Relaxed structures from a DFT study of an As dangling bond (backed by two Ga and one As) near the interface of Al2O3 on As-terminated GaAs(001)

They can include metastable forms and reference structures, such as a clean host or a free molecule. Learned potentials proposed many of the starting structures, and made any amorphous part.

A periodic cell (Al56As56Ga48H4O78S, charge +2), relaxed in r2SCAN:
243
Lattice="11.3358 0 0 0 11.3358 0 -0.0883 -0.3394 31.3893" pbc="T T T"
As 10.108 3.981 0.214
As 3.641 3.501 0.286
As 1.118 6.508 0.32
As 0.835 0.366 0.388
H 11.275 5.253 0.435
As 7.479 7.285 0.366
As 10.267 9.997 0.578
As 4.825 10.148 0.759
As 6.511 0.57 1.316
Ga 8.441 5.36 1.585
Ga 11.24 2.421 1.727
Ga 2.686 5.224 1.734
Ga 11.322 8.022 1.846
Ga 5.824 8.159 1.91
Ga 2.705 10.968 1.909
Ga 5.222 2.648 1.968
Ga 8.561 10.805 2.237
As 7.016 3.926 3.094
As 4.186 6.713 3.099
As 1.313 3.818 3.237
As 9.804 6.67 3.223
As 9.892 1.133 3.344
As 1.392 9.443 3.285
As 3.991 1.093 3.414
As 7.075 9.436 3.557
Ga 5.601 5.321 4.57
Ga 11.237 5.255 4.63
Ga 8.38 2.544 4.658
Ga 2.816 8.036 4.669
Ga 11.312 10.943 4.682
Ga 5.557 10.992 4.742
Ga 2.643 2.507 4.815
Ga 8.502 7.997 4.839
As 7.013 1.084 6.078
As 4.194 3.923 6.058
As 9.82 3.893 6.095
As 6.982 6.632 6.135
As 1.355 6.651 6.053
As 4.16 9.517 6.097
As 9.903 9.53 6.111
As 1.305 1.013 6.17
Ga 11.213 2.448 7.529
Ga 5.588 2.496 7.49
Ga 2.773 5.291 7.514
Ga -0.02 8.097 7.494
Ga 5.597 8.123 7.511
Ga 2.763 10.939 7.544
Ga 8.443 10.965 7.485
Ga 8.416 5.261 7.553
As 9.827 1.031 8.939
As 4.2 1.056 8.897
As 1.342 3.858 8.903
As 7 3.857 8.943
As 4.177 6.721 8.922
As 9.861 6.71 8.896
As 1.357 9.504 8.929
As 7.028 9.546 8.895
Ga 2.773 2.459 10.326
Ga 5.605 5.317 10.33
Ga 11.258 5.282 10.318
Ga 8.446 8.121 10.314
Ga 11.259 10.919 10.321
Ga 5.633 10.991 10.314
Ga 8.414 2.445 10.355
Ga 2.773 8.122 10.362
As 1.361 0.998 11.691
As 4.193 3.909 11.72
As 9.806 3.906 11.736
As 1.35 6.671 11.738
As 7.048 6.705 11.743
As 9.831 9.525 11.749
As 4.212 9.577 11.704
As 7.042 1.033 11.78
Ga 11.232 2.417 13.027
Ga 5.653 2.543 13.123
Ga 11.224 8.059 13.125
Ga 5.648 8.182 13.09
Ga 2.816 10.981 13.149
Ga 2.77 5.284 13.183
Ga 8.458 10.944 13.223
Ga 8.409 5.297 13.252
As 1.327 3.743 14.443
As 1.367 9.46 14.447
As 9.909 1.064 14.547
As 4.225 1.171 14.49
As 4.255 6.787 14.508
As 6.992 9.525 14.614
As 7.001 3.867 14.693
As 9.877 6.692 14.66
Ga 11.2 5.013 15.915
Ga 2.803 8.16 15.934
Ga 0.128 10.988 15.867
Ga 5.626 11.118 15.906
Ga 2.773 2.485 15.996
Ga 5.452 5.29 16.031
Ga 8.513 2.422 16.083
Ga 8.462 8.167 16.089
As 1.886 6.048 17.015
As 9.714 9.952 17.108
As 3.682 10.184 17.154
As 1.833 0.6 17.392
As 3.667 4.33 17.445
As 7.056 0.974 17.52
As 10.107 3.564 17.504
As 7.021 6.669 17.494
H 5.989 2.067 17.738
H 1.388 6.277 18.429
Al 8.696 5.214 18.57
Al 10.055 9.859 19.422
Al 4.263 10.271 19.495
O 9.748 6.13 19.644
Al 6.412 7.409 19.715
O 10.927 8.344 19.939
O 5.093 8.747 20.008
O 5.333 0.301 20.072
O 8.192 4.364 20.138
O 8.429 10.157 20.092
O 2.748 2.003 20.229
O 2.264 7.517 20.199
O 2.596 10.333 20.161
Al 7.283 0.14 20.282
Al 1.498 0.589 20.381
O 5.495 3.259 20.393
O 5.151 6.27 20.431
Al 1.22 9.089 20.37
O 0.08 10.672 20.386
O 8.265 1.621 20.533
Al 4.461 1.807 20.552
O 0.278 1.98 20.575
O 0.374 4.651 20.578
Al 1.566 5.935 20.736
Al 3.964 7.563 20.689
Al 7.258 3.088 20.798
O 2.862 4.705 20.766
O 7.769 7.767 20.769
Al 1.555 3.29 20.891
Al 9.908 4.775 20.884
Al 9.615 7.436 20.879
Al 4.609 4.71 21.103
Al 10.002 1.681 21.253
Al 7.894 9.25 21.85
O 9.714 3.29 22.033
O 9.769 6.08 22.126
O 9.631 8.923 22.121
O 1.092 9.076 22.147
O 7.227 10.935 22.103
O 1.792 0.633 22.247
O 4.422 1.706 22.323
O 3.789 7.726 22.424
Al 10.961 10.141 22.36
O 10.161 0.421 22.468
O 1.349 6.391 22.462
O 7.028 2.925 22.576
O 1.517 3.467 22.837
O 4.864 4.539 22.82
O 4.158 10.253 22.94
Al 3.42 0.4 22.991
Al 2.095 7.928 22.995
O 6.703 8.543 23.151
Al 4.959 8.821 23.248
Al 5.465 2.62 23.423
Al 8.594 3.085 23.389
Al 1.375 1.826 23.517
Al 1.345 5.078 23.643
Al 7.533 0.245 23.735
Al 9.568 5.973 23.843
O 8.661 1.572 24.209
O 11.235 10.357 24.16
O 8.535 4.546 24.328
O 6.037 0.955 24.364
O 8.781 7.412 24.441
Al 10.076 0.435 24.48
O 2.755 1.147 24.464
O -0.016 1.855 24.541
Al 4.624 5.077 24.547
O 2.785 5.629 24.546
O 8.679 10.436 24.548
O 11.133 5.399 24.596
O 2.079 8.484 24.66
Al 6.752 7.697 24.801
O 4.962 3.341 24.922
O 4.945 8.261 24.925
O 6.302 5.964 24.972
Al 9.136 8.909 25.327
Al 0.802 9.538 25.369
Al 7.538 4.951 25.773
Al 3.506 9.023 25.795
Al 5.638 0.382 25.999
O 4.275 10.612 25.955
Al 2.876 0.562 26.148
Al 0.023 2.027 26.305
Al 2.753 6.069 26.324
O 7.593 8.526 26.26
O 10.755 8.769 26.273
O 10.371 0.551 26.439
Al 10.852 5.164 26.402
O 1.933 10.364 26.372
O 4.155 5.058 26.468
O 9.027 5.646 26.594
Al 4.745 3.407 26.69
O 4.454 1.54 26.809
O 1.723 1.893 26.788
O 10.66 3.507 26.92
O 6.592 3.913 26.89
O 1.155 5.656 26.93
O 6.985 0.065 26.971
O 3.192 7.7 26.963
Al 7.725 8.413 27.989
Al 11.15 8.685 28.082
Al 10.412 0.327 28.194
O 3.709 3.171 28.416
Al 8.868 5.675 28.372
Al 1.782 2.399 28.526
O 7.45 6.74 28.511
Al 6.838 3.644 28.632
O 9.444 8.561 28.607
O 0.243 10.344 28.638
Al 6.99 0.213 28.692
Al 4.45 1.421 28.707
O 11.203 1.808 28.72
O 10.578 5.525 28.668
O 1.072 7.632 28.695
O 6.189 2.042 28.82
Al 3.003 7.729 28.76
Al 10.586 3.568 28.896
O 8.536 4.01 28.879
Al 1.077 5.759 28.854
O 8.901 -0.048 28.976
O 2.67 0.904 29.049
O 5.2 -0.167 29.092
O 1.083 3.922 29.103
O 2.927 5.921 29.118
O 4.882 7.818 29.288
O 7.147 9.534 29.261
O 5.673 4.874 29.366
O 2.994 9.456 29.37
Al 1.785 10.754 29.53
Al 3.919 4.495 29.63
Al 6.117 6.578 29.738
Al 4.816 9.578 29.745
Al 8.867 9.737 29.893
S 7.641 1.295 31.123
H 6.797 2.341 31.055

A periodic cell (Al56As56Ga48H4O78S, charge +2), relaxed in r2SCAN:
243
Lattice="11.3358 0 0 0 11.3358 0 -0.0883 -0.3394 31.3893" pbc="T T T"
As 10.111 4.004 0.213
As 3.561 3.535 0.288
As 1.107 6.547 0.323
As 0.817 0.367 0.387
H 11.271 5.259 0.425
As 7.475 7.295 0.369
As 10.234 10.006 0.594
As 4.819 10.151 0.763
As 6.455 0.621 1.285
Ga 8.433 5.367 1.582
Ga 11.241 2.444 1.728
Ga 2.655 5.261 1.742
Ga 5.197 2.698 1.887
Ga 11.306 8.035 1.858
Ga 5.817 8.16 1.911
Ga 2.695 10.981 1.914
Ga 8.521 10.83 2.281
As 6.995 3.931 3.072
As 4.173 6.727 3.105
As 1.303 3.836 3.248
As 9.793 6.676 3.227
As 9.886 1.154 3.347
As 1.383 9.455 3.289
As 4.004 1.124 3.384
As 7.047 9.441 3.569
Ga 5.593 5.327 4.563
Ga 11.222 5.264 4.639
Ga 8.359 2.561 4.651
Ga 2.806 8.05 4.674
Ga 5.536 11.011 4.741
Ga 11.306 10.954 4.684
Ga 2.65 2.518 4.805
Ga 8.496 8.006 4.84
As 7.003 1.093 6.076
As 4.191 3.934 6.058
As 9.803 3.901 6.096
As 6.972 6.64 6.131
As 1.347 6.661 6.056
As 4.149 9.531 6.099
As 9.895 9.542 6.111
As 1.306 1.027 6.163
Ga 5.582 2.505 7.49
Ga 11.205 2.457 7.523
Ga 2.766 5.3 7.514
Ga 5.589 8.133 7.508
Ga 11.307 8.108 7.494
Ga 2.753 10.951 7.546
Ga 8.434 10.975 7.485
Ga 8.404 5.272 7.554
As 9.824 1.038 8.936
As 4.195 1.063 8.897
As 1.336 3.864 8.899
As 6.994 3.863 8.944
As 4.173 6.729 8.92
As 9.855 6.717 8.895
As 1.349 9.511 8.93
As 7.022 9.552 8.894
Ga 2.766 2.465 10.325
Ga 5.598 5.324 10.33
Ga 11.253 5.288 10.316
Ga 8.439 8.128 10.313
Ga 11.252 10.926 10.321
Ga 5.627 10.998 10.314
Ga 8.41 2.452 10.354
Ga 2.767 8.129 10.361
As 1.358 1.002 11.69
As 4.189 3.913 11.718
As 9.803 3.911 11.734
As 1.347 6.674 11.736
As 7.044 6.709 11.742
As 9.827 9.529 11.748
As 4.208 9.581 11.703
As 7.04 1.036 11.778
Ga 11.228 2.421 13.026
Ga 5.649 2.546 13.121
Ga 11.22 8.063 13.123
Ga 5.644 8.186 13.089
Ga 2.811 10.985 13.15
Ga 2.767 5.287 13.182
Ga 8.455 10.947 13.223
Ga 8.405 5.301 13.251
As 1.326 3.743 14.441
As 1.364 9.462 14.446
As 9.908 1.065 14.546
As 4.223 1.173 14.489
As 4.254 6.789 14.506
As 6.99 9.525 14.613
As 6.999 3.869 14.691
As 9.876 6.694 14.658
Ga 11.198 5.014 15.912
Ga 2.802 8.162 15.931
Ga 0.126 10.989 15.869
Ga 5.626 11.121 15.904
Ga 2.771 2.485 15.998
Ga 5.451 5.291 16.03
Ga 8.511 2.422 16.08
Ga 8.461 8.167 16.088
As 1.883 6.051 17.011
As 9.709 9.954 17.108
As 3.682 10.185 17.151
As 1.833 0.599 17.395
As 3.664 4.333 17.444
As 7.056 0.974 17.518
As 10.111 3.56 17.499
As 7.025 6.663 17.493
H 5.987 2.066 17.734
H 1.383 6.282 18.423
Al 8.699 5.206 18.569
Al 10.057 9.847 19.421
Al 4.267 10.261 19.492
O 9.751 6.12 19.645
Al 6.416 7.398 19.715
O 10.93 8.332 19.937
O 5.095 8.735 20.004
O 5.338 0.29 20.072
O 8.196 4.351 20.134
O 8.431 10.145 20.092
O 2.754 1.994 20.226
O 2.268 7.505 20.198
O 2.599 10.322 20.156
Al 7.286 0.127 20.287
Al 1.503 0.578 20.377
O 5.498 3.249 20.393
O 5.156 6.258 20.434
Al 1.224 9.077 20.367
O 0.084 10.66 20.384
O 8.269 1.608 20.532
Al 4.466 1.796 20.552
O 0.283 1.97 20.574
O 0.377 4.641 20.576
Al 1.569 5.924 20.737
Al 3.968 7.551 20.688
Al 7.262 3.076 20.795
O 2.866 4.697 20.765
O 7.772 7.755 20.77
Al 1.56 3.28 20.888
Al 9.911 4.763 20.883
Al 9.619 7.424 20.881
Al 4.613 4.698 21.107
Al 10.006 1.67 21.252
Al 7.898 9.236 21.853
O 9.717 3.278 22.032
O 9.768 6.065 22.128
O 9.635 8.909 22.121
O 1.098 9.063 22.142
O 7.231 10.921 22.104
O 1.802 0.621 22.242
O 4.429 1.694 22.322
O 3.793 7.712 22.423
Al 10.967 10.128 22.353
O 10.164 0.408 22.463
O 1.35 6.38 22.462
O 7.032 2.913 22.573
O 1.525 3.459 22.831
O 4.864 4.521 22.825
O 4.164 10.238 22.938
Al 3.429 0.386 22.989
Al 2.099 7.917 22.993
O 6.707 8.526 23.153
Al 4.963 8.805 23.25
Al 5.47 2.61 23.425
Al 8.597 3.072 23.388
Al 1.386 1.818 23.507
Al 1.345 5.067 23.644
Al 7.537 0.232 23.737
Al 9.562 5.954 23.845
O 8.667 1.558 24.206
O 11.245 10.347 24.151
O 8.529 4.527 24.335
O 6.042 0.943 24.363
O 8.78 7.397 24.44
Al 10.086 0.424 24.469
O 2.763 1.139 24.46
O -0.009 1.854 24.522
O 2.787 5.614 24.546
O 8.686 10.423 24.545
Al 4.627 5.061 24.553
O 11.13 5.382 24.596
O 2.083 8.471 24.658
Al 6.756 7.677 24.803
O 4.985 3.33 24.932
O 4.948 8.244 24.926
O 6.303 5.944 24.983
Al 9.138 8.896 25.322
Al 0.807 9.528 25.363
Al 7.528 4.919 25.788
Al 3.51 9.012 25.794
O 4.281 10.602 25.948
Al 5.642 0.376 25.999
Al 2.883 0.551 26.143
Al 0.035 2.022 26.285
Al 2.755 6.056 26.322
O 7.598 8.512 26.259
O 10.758 8.758 26.265
O 10.398 0.537 26.413
Al 10.846 5.15 26.405
O 1.941 10.352 26.364
O 4.155 5.043 26.47
O 9.018 5.625 26.595
Al 4.752 3.395 26.703
O 4.457 1.529 26.814
O 1.73 1.88 26.785
O 10.66 3.489 26.914
O 6.59 3.89 26.928
O 1.155 5.638 26.921
O 6.987 0.077 26.975
O 3.192 7.688 26.963
Al 7.736 8.381 27.985
Al 11.154 8.662 28.072
Al 10.441 0.305 28.161
O 3.7 3.156 28.418
Al 8.862 5.651 28.373
Al 1.786 2.388 28.524
O 7.443 6.716 28.516
O 9.455 8.514 28.608
O 0.256 10.319 28.626
Al 6.994 0.152 28.699
Al 4.449 1.398 28.711
O 11.208 1.789 28.717
Al 6.832 3.614 28.683
O 10.576 5.507 28.65
O 1.071 7.609 28.686
Al 1.074 5.739 28.838
Al 2.994 7.71 28.759
O 8.938 -0.098 28.914
O 6.16 2.024 28.885
Al 10.582 3.546 28.888
O 8.539 3.988 28.886
O 5.188 -0.206 29.071
O 2.669 0.888 29.056
O 1.077 3.908 29.099
O 2.919 5.905 29.11
O 7.166 9.516 29.241
O 4.872 7.803 29.299
O 5.664 4.861 29.39
O 2.976 9.434 29.38
Al 1.778 10.741 29.535
Al 3.908 4.482 29.631
Al 6.11 6.565 29.746
Al 4.786 9.56 29.751
Al 8.884 9.716 29.871
S 7.622 1.128 30.992
H 8.779 0.525 31.358

A periodic cell (Al56As56Ga48H4O78S, charge -2), relaxed in r2SCAN:
243
Lattice="11.3358 0 0 0 11.3358 0 -0.0883 -0.3394 31.3893" pbc="T T T"
As 4.141 1.947 0.062
As 10.197 3.94 0.147
As 1.65 7.016 0.075
H 11.242 5.05 0.279
As 7.529 7.2 0.324
As 0.954 0.347 0.361
S 7.569 0.988 0.53
As 10.36 10.01 0.534
As 4.652 9.787 0.742
H 5.706 10.833 1.006
Ga 8.586 5.296 1.538
Ga 0.201 8.072 1.638
Ga 5.893 2.11 1.688
Ga 0.065 2.426 1.655
Ga 2.69 5.522 1.708
Ga 5.908 8.066 1.903
Ga 2.846 10.985 1.854
Ga 8.686 11.039 2.014
As 7.14 3.841 3.005
As 10.015 6.681 3.076
As 1.487 3.855 3.165
As 4.345 6.662 3.168
As 4.347 0.987 3.325
As 10.098 1.135 3.332
As 1.5 9.466 3.258
As 7.234 9.55 3.337
Ga 5.758 5.226 4.531
Ga 2.934 2.488 4.62
Ga 8.545 2.523 4.581
Ga 0.033 5.239 4.554
Ga 2.939 8.066 4.624
Ga 8.665 8.074 4.609
Ga 0.138 10.935 4.658
Ga 5.736 10.91 4.725
As 7.173 1.06 6.044
As 4.347 3.885 6.045
As 1.482 6.645 6.008
As 7.17 6.665 5.993
As 1.532 1.043 6.061
As 9.955 3.891 6.053
As 4.314 9.481 6.097
As 10.024 9.526 6.056
Ga 0.057 2.438 7.43
Ga 5.743 2.457 7.45
Ga 0.098 8.09 7.429
Ga 5.756 8.072 7.447
Ga 8.583 10.951 7.444
Ga 2.901 5.276 7.454
Ga 8.552 5.29 7.465
Ga 2.916 10.944 7.482
As 4.334 1.045 8.884
As 9.986 1.03 8.883
As 1.468 3.853 8.871
As 7.136 3.871 8.89
As 4.315 6.697 8.887
As 9.986 6.712 8.865
As 1.48 9.509 8.877
As 7.154 9.527 8.864
Ga 2.891 2.445 10.291
Ga 8.553 2.45 10.29
Ga 0.039 5.274 10.274
Ga 5.726 5.294 10.299
Ga 2.892 8.113 10.302
Ga 8.567 8.115 10.285
Ga 0.046 10.909 10.282
Ga 5.754 10.967 10.285
As 1.464 0.996 11.676
As 7.167 1.033 11.74
As 4.299 3.9 11.708
As 9.915 3.912 11.711
As 1.454 6.673 11.707
As 7.158 6.701 11.728
As 9.941 9.525 11.736
As 4.31 9.568 11.687
Ga -0.017 2.41 13.006
Ga 5.759 2.522 13.096
Ga -0.01 8.045 13.11
Ga 5.75 8.177 13.072
Ga 2.899 10.964 13.132
Ga 2.861 5.277 13.155
Ga 8.516 5.295 13.237
Ga 8.557 10.946 13.208
As 1.407 3.743 14.435
As 10.008 1.064 14.543
As 4.32 1.152 14.473
As 4.344 6.783 14.493
As 1.437 9.46 14.46
As 7.088 9.515 14.613
As 7.092 3.861 14.678
As 9.959 6.7 14.676
Ga 11.275 5.006 15.917
Ga 2.886 8.148 15.919
Ga 0.165 10.949 15.901
Ga 5.705 11.102 15.91
Ga 2.851 2.461 15.969
Ga 5.533 5.279 16.015
Ga 8.578 2.401 16.081
Ga 8.577 8.203 16.128
As 1.977 6.033 17.007
As 9.62 10.129 17.142
As 3.74 10.178 17.167
As 1.899 0.598 17.381
As 3.752 4.304 17.428
As 7.069 1.009 17.542
As 10.141 3.583 17.516
As 7.052 6.685 17.506
H 5.973 2.101 17.689
H 1.52 6.28 18.425
Al 8.69 5.199 18.59
Al 10.025 9.856 19.428
Al 4.222 10.27 19.531
O 9.725 6.108 19.684
Al 6.361 7.391 19.724
O 10.879 8.335 19.957
O 5.04 8.732 20.032
O 5.291 0.306 20.099
O 8.39 10.149 20.114
O 8.157 4.34 20.15
O 2.203 7.488 20.249
O 2.551 10.316 20.194
Al 7.247 0.133 20.311
O 2.693 1.988 20.299
O 5.443 3.256 20.439
Al 1.167 9.074 20.413
O 0.05 10.659 20.421
Al 1.456 0.575 20.486
O 5.092 6.261 20.451
O 8.221 1.615 20.57
Al 4.411 1.8 20.606
O 0.231 1.968 20.643
O 0.327 4.639 20.664
Al 3.91 7.558 20.728
Al 7.21 3.08 20.833
O 2.811 4.684 20.82
Al 1.523 5.915 20.843
O 7.722 7.755 20.772
Al 9.858 4.762 20.936
Al 9.567 7.426 20.904
Al 1.505 3.273 20.999
Al 4.559 4.707 21.164
Al 9.95 1.666 21.309
Al 7.845 9.235 21.87
O 9.65 3.277 22.078
O 9.579 8.9 22.135
O 7.177 10.92 22.122
O 9.685 6.071 22.158
O 1.033 9.051 22.184
O 1.745 0.631 22.336
O 4.365 1.703 22.37
Al 10.899 10.119 22.414
O 10.093 0.391 22.491
O 3.73 7.734 22.458
O 6.968 2.908 22.605
O 1.314 6.38 22.556
O 1.464 3.461 22.936
O 4.797 4.584 22.87
O 4.155 10.266 22.885
Al 3.381 0.391 23.079
Al 2.045 7.933 23.073
O 6.656 8.517 23.144
Al 4.922 8.828 23.259
Al 8.531 3.062 23.437
Al 5.432 2.559 23.485
Al 1.332 1.817 23.649
Al 7.466 0.204 23.775
Al 1.295 5.084 23.779
Al 9.475 5.952 23.881
O 8.584 1.539 24.23
O 11.163 10.333 24.194
O 5.961 0.905 24.386
O 8.435 4.526 24.353
O 8.704 7.412 24.444
O 2.731 1.135 24.543
Al 10.008 0.411 24.553
O 11.241 1.81 24.619
Al 4.54 5.066 24.621
O 11.024 5.388 24.613
O 8.611 10.395 24.551
O 2.726 5.64 24.672
O 2.054 8.593 24.695
Al 6.72 7.666 24.82
O 4.94 3.323 24.942
O 4.928 8.263 24.926
O 6.238 5.948 25.017
Al 9.07 8.89 25.371
Al 0.742 9.588 25.451
Al 7.438 4.9 25.827
Al 3.505 8.964 25.816
Al 5.539 0.331 26.043
O 4.155 10.582 25.967
Al 2.803 0.609 26.293
O 7.532 8.498 26.284
O 10.671 8.773 26.298
Al 11.234 2.006 26.436
Al 10.727 5.172 26.441
O 10.223 0.501 26.456
O 4.157 5.004 26.491
O 1.746 10.509 26.469
O 8.894 5.663 26.598
Al 2.725 5.999 26.592
O 1.653 2.044 26.73
Al 4.711 3.33 26.723
O 4.437 1.511 26.837
O 6.936 -0.039 26.925
O 10.451 3.511 26.87
O 6.545 3.82 26.949
O 1.013 5.683 26.886
O 3.138 7.723 26.988
Al 7.639 8.402 28.025
Al 11.019 8.701 28.124
Al 10.239 0.292 28.227
O 3.687 3.155 28.375
Al 8.746 5.673 28.385
Al 1.817 2.486 28.469
O 7.331 6.727 28.505
O 11.054 1.799 28.571
O 10.454 5.568 28.622
O 0.959 7.649 28.643
O 9.323 8.607 28.644
Al 6.892 0.13 28.653
Al 6.795 3.543 28.716
O 2.83 5.874 28.687
O 0.101 10.351 28.672
O 2.559 0.871 28.817
Al 0.935 5.775 28.849
Al 2.866 7.736 28.812
O 6.279 1.9 28.924
Al 10.454 3.542 28.864
O 0.923 3.935 28.925
O 8.47 4.006 28.896
O 5.127 -0.282 28.999
Al 4.427 1.386 29.014
O 8.734 -0.014 29.069
O 4.769 7.729 29.303
O 2.918 9.477 29.288
O 7.03 9.489 29.288
O 5.609 4.813 29.377
Al 1.713 10.769 29.448
Al 3.812 4.569 29.483
Al 4.723 9.508 29.737
Al 6.037 6.527 29.776
Al 8.71 9.763 30.019
As 2.778 3.597 31.358

A periodic cell (Al56As56Ga48H4O78S, charge -1, net moment 1 μB), relaxed in r2SCAN:
243
Lattice="11.3358 0 0 0 11.3358 0 -0.0883 -0.3394 31.3893" pbc="T T T"
As 9.915 3.682 0.034
As 2.952 4.016 0.082
As 7.532 7.244 0.302
As 0.913 0.35 0.386
As 1.731 7.154 0.409
S 7.457 0.867 0.587
As 10.369 9.994 0.577
As 4.595 9.792 0.753
H 5.643 10.856 1.004
Ga 8.69 5.291 1.386
Ga 11.298 2.526 1.597
Ga 5.982 2.118 1.866
Ga 2.723 5.495 1.94
Ga 0.102 8.121 1.888
Ga 5.922 8.091 1.906
Ga 2.752 10.899 1.922
Ga 8.688 11.036 2.064
As 7.217 3.909 3.032
As 9.932 6.653 3.138
As 1.415 3.844 3.22
As 4.393 6.702 3.248
As 4.267 1 3.297
As 10.097 1.173 3.339
As 1.463 9.484 3.399
As 7.219 9.557 3.369
Ga 8.55 2.543 4.617
Ga 5.788 5.22 4.586
Ga 0.004 5.261 4.615
Ga 2.895 2.502 4.658
Ga 2.95 8.069 4.713
Ga 8.614 8.076 4.672
Ga 5.701 10.935 4.717
Ga 0.087 10.998 4.736
As 7.144 1.077 6.047
As 1.517 1.066 6.117
As 4.332 3.89 6.063
As 9.945 3.9 6.104
As 1.465 6.654 6.055
As 7.152 6.669 6.06
As 4.311 9.518 6.135
As 9.993 9.536 6.09
Ga 0.043 2.458 7.487
Ga 5.725 2.464 7.475
Ga 2.888 5.277 7.49
Ga 8.542 5.295 7.519
Ga 0.076 8.107 7.469
Ga 5.738 8.09 7.493
Ga 2.899 10.959 7.53
Ga 8.546 10.963 7.466
As 9.958 1.036 8.903
As 4.322 1.057 8.915
As 1.459 3.864 8.912
As 7.117 3.872 8.918
As 4.295 6.707 8.912
As 9.974 6.721 8.9
As 1.462 9.518 8.907
As 7.138 9.54 8.899
Ga 2.88 2.452 10.326
Ga 8.533 2.453 10.319
Ga 0.026 5.284 10.309
Ga 5.709 5.301 10.323
Ga 2.872 8.117 10.332
Ga 8.55 8.122 10.316
Ga 0.022 10.917 10.306
Ga 5.736 10.976 10.318
As 1.446 0.998 11.694
As 4.287 3.907 11.731
As 9.899 3.915 11.73
As 1.441 6.678 11.735
As 7.14 6.704 11.748
As 4.291 9.572 11.708
As 7.151 1.037 11.766
As 9.926 9.529 11.758
Ga -0.034 2.413 13.022
Ga 5.743 2.526 13.117
Ga -0.027 8.049 13.13
Ga 5.729 8.178 13.09
Ga 2.847 5.278 13.178
Ga 8.541 10.946 13.227
Ga 2.879 10.965 13.153
Ga 8.499 5.295 13.256
As 1.396 3.738 14.447
As 4.303 1.153 14.488
As 4.326 6.782 14.511
As 1.421 9.458 14.475
As 9.995 1.063 14.553
As 7.072 9.512 14.622
As 7.078 3.859 14.695
As 9.947 6.697 14.687
Ga 11.261 4.999 15.922
Ga 2.867 8.145 15.935
Ga 0.147 10.945 15.909
Ga 5.692 11.098 15.913
Ga 2.837 2.458 15.988
Ga 5.519 5.277 16.026
Ga 8.566 2.397 16.09
Ga 8.563 8.197 16.129
As 1.959 6.022 17.019
As 9.598 10.127 17.138
As 3.728 10.171 17.163
As 1.882 0.587 17.393
As 3.739 4.3 17.442
As 7.059 0.998 17.545
As 10.138 3.568 17.517
As 7.046 6.678 17.5
H 5.961 2.087 17.702
H 1.477 6.244 18.438
Al 8.685 5.19 18.573
Al 10.021 9.835 19.413
Al 4.226 10.247 19.516
O 9.719 6.1 19.667
Al 6.369 7.377 19.718
O 10.88 8.318 19.947
O 5.047 8.714 20.024
O 5.295 0.278 20.086
O 8.158 4.324 20.133
O 8.388 10.12 20.107
O 2.213 7.484 20.222
O 2.555 10.301 20.176
Al 7.252 0.113 20.285
O 2.702 1.975 20.269
Al 1.458 0.558 20.427
O 5.451 3.23 20.407
O 5.1 6.24 20.437
Al 1.17 9.064 20.389
O 0.046 10.644 20.401
O 8.234 1.591 20.549
Al 4.419 1.777 20.575
O 0.235 1.95 20.603
O 0.326 4.617 20.616
Al 3.916 7.536 20.708
Al 7.218 3.054 20.802
O 2.812 4.673 20.791
Al 1.517 5.902 20.769
O 7.72 7.734 20.78
Al 1.507 3.255 20.945
Al 9.859 4.745 20.907
Al 9.567 7.412 20.893
Al 4.563 4.679 21.118
Al 9.96 1.648 21.28
Al 7.844 9.22 21.863
O 9.663 3.259 22.054
O 9.685 6.05 22.137
O 9.581 8.888 22.132
O 7.182 10.908 22.11
O 1.038 9.043 22.162
O 1.743 0.61 22.291
O 4.378 1.676 22.342
O 3.732 7.7 22.44
Al 10.906 10.108 22.389
O 10.11 0.384 22.481
O 1.285 6.362 22.486
O 6.979 2.877 22.576
O 4.816 4.518 22.83
O 1.455 3.434 22.885
O 4.123 10.234 22.895
Al 3.377 0.375 23.029
Al 2.037 7.897 23.021
O 6.643 8.514 23.153
Al 4.903 8.802 23.259
Al 5.431 2.563 23.448
Al 8.538 3.044 23.406
Al 1.324 1.791 23.59
Al 1.269 5.057 23.688
Al 7.479 0.204 23.751
Al 9.461 5.937 23.854
O 8.604 1.532 24.221
O 11.171 10.318 24.184
O 8.42 4.509 24.323
O 5.988 0.917 24.381
O 8.703 7.397 24.432
Al 10.016 0.395 24.535
O 2.728 1.123 24.498
O 8.62 10.394 24.548
O 11.26 1.789 24.599
Al 4.556 5.039 24.56
O 11.02 5.354 24.572
O 2.731 5.621 24.552
O 2.018 8.493 24.664
Al 6.689 7.668 24.82
O 4.93 3.307 24.928
O 4.888 8.251 24.931
O 6.222 5.936 24.986
Al 9.068 8.876 25.349
Al 0.738 9.522 25.412
Al 7.426 4.886 25.794
Al 3.441 9.02 25.803
O 4.217 10.596 25.934
Al 5.589 0.347 26.035
Al 2.845 0.565 26.213
O 7.532 8.494 26.271
O 10.675 8.747 26.296
Al -0.074 1.981 26.396
O 4.104 5.01 26.449
Al 10.719 5.129 26.392
Al 2.715 6.047 26.361
O 1.875 10.366 26.386
O 10.258 0.49 26.474
O 8.899 5.632 26.55
O 1.671 1.92 26.745
Al 4.69 3.345 26.708
O 4.446 1.503 26.85
O 1.05 5.662 26.789
O 6.959 -0.047 26.948
O 10.508 3.477 26.875
O 6.515 3.841 26.939
O 3.115 7.703 26.945
Al 7.651 8.422 28.013
Al 11.033 8.685 28.124
Al 10.277 0.299 28.252
Al 8.769 5.682 28.334
O 3.674 3.152 28.37
Al 1.748 2.407 28.479
O 10.493 5.57 28.53
O 7.354 6.739 28.478
O 11.14 1.79 28.621
Al 0.974 5.739 28.636
O 9.339 8.607 28.65
Al 6.915 0.13 28.674
Al 6.798 3.561 28.705
O 0.959 7.603 28.664
O 0.147 10.338 28.65
O 2.804 5.9 28.829
Al 2.891 7.725 28.752
Al 4.438 1.397 28.928
O 6.303 1.904 28.889
O 0.977 3.941 28.923
O 8.467 4.043 28.862
O 5.131 -0.265 29.039
O 2.582 0.88 28.956
Al 10.488 3.549 28.952
O 8.772 -0.018 29.103
O 4.779 7.743 29.274
O 2.911 9.45 29.284
O 7.047 9.504 29.284
O 5.589 4.834 29.365
Al 3.797 4.556 29.472
Al 1.718 10.751 29.506
Al 6.055 6.543 29.741
Al 4.716 9.511 29.745
Al 8.723 9.745 30.034
H 0.66 5.8 31.179
As 4.425 1.983 31.377
